Simulation summary

| Crystal | Space group | Functional | Formation energy from the elements [eV atom⁻¹] |
|---|---|---|---|
| CaCu2AsSb | P3m1 | DFT (PBEsol) | -0.36 |